Crystal & Space group & System & Method & Maximum host-atom displacement [Å] \\
\hline
ordered Sc0.5Al0.5N & P3m1 & neutral native aluminum interstitial, 48-atom cell & PBE & 1.089 \\
PtCuAl4 intermetallic & P4/mmm & neutral native platinum interstitial, 24-atom cell & PBEsol & 2.810 \\
Cu2ScAlO4 (copper scandium aluminum oxide) & P2/m & neutral native oxygen interstitial, 32-atom cell & PBEsol & 0.383 \\
Cs3HF2 & Immm & neutral oxygen in an interstitial position, 30-atom cell & PBEsol & 0.940 \\
Al3NPAs & Imm2 & neutral As interstitial, 30-atom cell & r2SCAN & 1.119 \\
TiVO4 (titanium vanadium oxide) & Pc & neutral native oxygen interstitial, 36-atom cell & PBE & 0.868 \\
Se (selenium) & P3_121 & neutral hydrogen in an interstitial position, 27-atom cell & PBEsol & 0.391 \\
TaNbO3 (tantalum niobium oxide) & Cm & neutral native oxygen interstitial, 30-atom cell & PBEsol & 1.056 \\
In2CS & P3m1 & neutral missing indium atom (4-fold site), 36-atom cell & PBEsol & 0.400 \\
In5GaSe5S & P3m1 & neutral Se interstitial, 36-atom cell & PBE+D3(BJ) & 1.018 \\
MgZnAl4O8 & F-43m & neutral O interstitial, 28-atom cell & PBE & 0.871 \\
Zr4WC5 & R-3m & neutral Zr interstitial, 30-atom cell & PBE & 1.339 \\